Computed values

| Crystal | System | Theory | Result |
|---|---|---|---|
| gaseous GeOCl2 | name: dichlorooxogermanium | ωB97X-D3(BJ) | ZPE 0.156 eV |
| gaseous AgBr | name: silver monobromide | ωB97X-D3(BJ) | ZPE 0.016 eV; vibrational frequency (harmonic) 252 cm^-1 |
| gaseous AlH2(AsH3) | name: (arsine)dihydridoaluminium | ωB97X-D3(BJ) | ZPE 1.009 eV; lowest harmonic vibrational frequency 139 cm^-1; max. harmonic vib. freq. 2344 cm^-1 |
| gaseous ZrMeCl3 | name: trichloro(methyl)zirconium | ωB97X-D3(BJ) | ZPE 1.040 eV; lowest harmonic vibrational frequency 94 cm^-1; max. harmonic vib. freq. 3126 cm^-1 |